Computed values

Crystal & Space group & System & Theory & Remark & Result \\
\hline
Ba$_{5}$OSe$_{4}$ & Immm, #71 & - & DFT (r2SCAN) & - & harmonic mean of the directional hole effective masses 0.598 m_0 \\
InBY4Sb6 & Cm & - & MS-B86bl & - & electronic density of states near the Fermi level (within about 0.4 eV) 0.211 states/eV per atom \\
Cd3BiI3 & Pm & - & DFT (r2SCAN) & without LO-TO splitting & top zone-centre optical mode 167 cm^-1 \\
CuGa$_{4}$AlTe$_{8}$ & P$\bar{4}$2m, #111 & - & DFT-LDA & - & Hill-averaged shear modulus G$_{H}$ 22.23 GPa; polycrystalline Young's modulus (Hill) 56.20 GPa; single-crystal elastic constant C11 59.42 GPa; single-crystal elastic constant C12 31.84 GPa; single-crystal elastic constant C13 28.86 GPa; single-crystal elastic constant C33 58.93 GPa \\
NiB4 & R-3m & +1% biaxial strain in the (0001) plane & DFT (r2SCAN) & - & lattice parameter a 2.932 Å; c 14.86 Å; crystallographic density D$_{x}$ 4.588 g/cc; avg. NN distance r$_{NN}$ 1.753 Å; min. B–1NN distance 1.678 Å; longest center-to-vertex distance in the B coordination polyhedron 2.090 Å \\
AlB$_{2}$N$_{3}$ & P3m1, #156 & at 4.5 GPa & PET-OMAD-S (machine-learned potential) & - & volume per atom 7 Å³ per atom \\
Ni$_{7}$Ag & Fm$\bar{3}$m, #225 & cell parameters taken from Pd$_{7}$Ag & PBEsol+SOC & doubtful & electronic density of states near the Fermi level (within about 0.2 eV) 2.171 states/eV per atom \\
CuMnAs & P4/nmm, #129 & -1% biaxial strain parallel to (001) & CHGNet 0.3.0 (machine-learned potential) & not the ground state & E$_{strained}$ − E$_{unstrained}$ 0.967 meV/atom; ⟨σ$_{∥}$⟩ (tension positive) -0.995 GPa \\
Ca$_{2}$Rh$_{3}$Zn & R$\bar{3}$m, #166 & - & PET-OMat-S (machine-learned potential) & - & volume per atom 18 Å³ per atom \\
CsKPdO$_{2}$ & C2/m, #12 & - & DFT (r2SCAN) & - & lowest optical phonon frequency at Γ (imaginary shown as negative) 53.69 cm^-1 \\
MgZn4S5 & I-4 & - & PBEsol+D3(BJ) & doubtful: it includes the strain energy of another functional's geometry & E$_{f}$ -1.0 eV atom⁻¹ \\
Y$_{2}$SiS & C2/m, #12 & - & DFT (r2SCAN) & - & theoretical bandgap energy 0.0 eV \\
CoPt2Ni & P2/m & +2.4% biaxial strain in the (001) plane, other dimensions held & DFT (r2SCAN) & - & avg. NN distance r$_{NN}$ 2.657 Å; min. Pt–1NN distance 2.657 Å; longest center-to-vertex distance in the Pt coordination polyhedron 2.774 Å \\
hexagonal zirconium monoxide & - & +5.4% shear deformation between [0001] and [1$\bar{1}$00] & DFT (PBEsol) & - & electronic density of states near the Fermi level (within about 0.2 eV) 0.065 states/eV per atom; E$_{strained}$ − E$_{unstrained}$ 16.26 meV/atom; shear stress σ$_{s}$ 7.608 GPa \\
Li$_{3}$Ga$_{3}$SSe$_{5}$ & Cm, #8 & - & rVV10 & - & electronic density of states near the Fermi level (within about 0.4 eV) 0.478 states/eV per atom \\
IrAsS & Pca2$_{1}$, #29 & - & PET-OMAD-S (machine-learned potential) & - & lowest optical phonon frequency at Γ (imaginary shown as negative) 114.7 cm^-1; isotropic average of the lattice thermal conductivity tensor at 300 K 36.91 W/mK; mean phonon thermal conductivity κ$_{ph}$ at 300 K, excluding phonon-isotope scattering 37.34 W/mK \\
HfV$_{3}$C$_{4}$ & Pm$\bar{3}$m, #221 & - & DFT (PBEsol) & - & bulk modulus B$_{0}$ 294 GPa \\
Pb3SnTe4 & P4/mmm & - & vdW-DF & - & theoretical minimum direct band gap 0.712 eV \\
Ba$_{2}$AuP & Fm$\bar{3}$m, #225 & - & DFT (PBEsol) & doubtful & static dielectric constant ε$_{0}$ 38 \\
Hg$_{2}$Pd$_{3}$ & C2/m, #12 & - & hybrid DFT (HSE06) & - & E$_{f}$ -0.3 eV atom⁻¹ \\
ordered Mg$_{0.2}$Cd$_{0.4}$Hg$_{0.4}$O & P1, #1 & - & DFT-LDA & - & theoretical bandgap energy 0.0 eV \\
ZrPtGe & F$\bar{4}$3m, #216 & - & DFT-LDA & - & bulk modulus B$_{0}$ 170 GPa \\
ordered Mg$_{0.25}$Zn$_{0.75}$O & P$\bar{4}$3m, #215 & - & DFT (r2SCAN) & - & E$_{f}$ -1.9 eV atom⁻¹ \\
lutetium tantalate & C2/c, #15 & cell parameters taken from LaTaO$_{4}$ & DFT (r2SCAN) & - & theoretical bandgap energy 4.6 eV \\